Calculated properties

Rb₆AgF₁₂ (R3̄) by r2SCAN => opposite-spin valence band edge below the VBM 0.92 eV, opposite-spin conduction band edge above the CBM 1.04 eV
ordered LaSb₀.₂P₀.₈ (C2/m) by r2SCAN+rVV10 => bulk modulus 72 GPa
Ti₅MnRu₆ (Immm) by r2SCAN => ΔE_f -0.71 eV/atom
SrPd(IO₃)₄ (P1) by r2SCAN => ΔE_f -0.72 eV/atom
MgPtAu₂O₄ (P2/m) by r2SCAN => bulk modulus 154 GPa
C₁₀H₁₃NO (P1) by r2SCAN+rVV10 => hull distance 106 meV per atom, E_coh per atom 4.79 eV/atom, density ρ 1.26 g/cm³
VAlGe (Fdd2) by r2SCAN => d ln M/d ln V 7.38, incompressibility K 116 GPa
LiMgSbO₄ (Imma) by r2SCAN => mean atomic volume 11.3 Å³/atom